Calculated properties

LDA predicts that a two-dimensional (2D) nanosheet of B$_{2}$CTe (#156) (1-layer) has a density of states N(E) averaged over approximately E$_{F}$ ± 0.2 eV of 0.265 states/eV per atom.
PBE gives a neutral Al vacancy defect (site 3 of 3) in AlGaN$_{2}$ (#156) (calculated in a cell of 48 atoms) (remark: doubtful: the moment doesn't fit the electron count, so bands are partly filled on this k-mesh) a total spin moment m$_{s}$ of the cell of 2.092 μ_B and a highest spin moment of any atom of 0.425 μ_B.